DFT results

Hf3P (I-4), (110) surface, 15.0 Å film by DFT (r2SCAN) => DOS near EF (about ±0.2 eV) 0.704 states/eV per atom
InLa2Pd6 (No. 164), (10-11) face, slab thickness = 3.9 Å by SG4 => DOS near EF (about ±0.2 eV) 0.537 states/eV per atom
GaPdY (No. 62), (001) face, slab thickness = 3.8 Å by hybrid DFT (HSE06) => DOS near EF (about ±0.2 eV) 0.603 states/eV per atom
AgPt2Sc4Zn (No. 166) by HISS => DOS near EF (about ±0.2 eV) 0.430 states/eV per atom
Ga2PdPtZr2 (No. 187), (11-20) face, slab thickness = 11.2 Å by DFT (LDA) => DOS near EF (about ±0.2 eV) 0.715 states/eV per atom
AsSc2 (No. 189) by DFT (r2SCAN) => DOS near EF (about ±0.2 eV) 1.062 states/eV per atom
Pb2Pt (No. 140), (100) face, slab thickness = 7.0 Å by DFT (r2SCAN) (remark: doubtful) => DOS near EF (about ±0.2 eV) 0.368 states/eV per atom
AgIn4 (I4/m), (001) surface, 9.8 Å film by hybrid DFT (HSE06) (remark: doubtful: the cells may differ in a second way, such as a distortion that only some of them made, so their differences needn't come from the stated change) => DOS near EF (about ±0.2 eV) 0.339 states/eV per atom
AgPd8, film with its surfaces parallel to the (100) planes, ~8 Å slab cut parallel to {110} of the cubic parent structure, with Au occupying the outermost Pd sites by MVS => DOS near EF (about ±0.2 eV) 0.890 states/eV per atom
GeRu5Sc6 (No. 71), (001) face, slab thickness = 20.2 Å by optPBE-vdW => DOS near EF (about ±0.2 eV) 0.645 states/eV per atom
Sc3GeTe2 (C2/c), (010) surface, 18.1 Å film by DFT (r2SCAN) => DOS near EF (about ±0.2 eV) 0.452 states/eV per atom
AlY3 (No. 221), (111) face, slab thickness = 5.4 Å by DFT (r2SCAN) (remark: doubtful) => DOS near EF (about ±0.2 eV) 1.484 states/eV per atom
Au2BaMgZn (No. 119), (100) face, slab thickness = 8.7 Å by r2SCAN+SOC (remark: doubtful) => DOS near EF (about ±0.2 eV) 0.527 states/eV per atom
Ba2La4Sb3O2 (I4/mmm), (101) surface, 9.7 Å film by hybrid DFT (HSE06) => DOS near EF (about ±0.2 eV) 0.520 states/eV per atom
Fe3Hf2Sn (No. 194), (10-10) face, slab thickness = 4.4 Å by DFT (PBEsol) => DOS near EF (about ±0.2 eV) 0.891 states/eV per atom, spin polarization near the Fermi level -37.93 %, largest local spin magnetic moment μ_spin 2.296 μB
Hf4Fe (I4/m), (100) surface, 3.8 Å film by DFT (LDA) => DOS near EF (about ±0.2 eV) 1.123 states/eV per atom, spin polarization near the Fermi level -22.74 %, largest local spin magnetic moment μ_spin 2.155 μB